Computed values

monoclinic GeO6Si2 (C2) was studied in GGA-PBE, where its lattice parameter a equals 8.807 Å, its lattice parameter b equals 5.005 Å, its lattice parameter c equals 5.576 Å, its calculated density equals 3.038 g/cc, its mean nearest-neighbor separation equals 1.645 Å and its conventional unit-cell parameter β equals 90.69 °.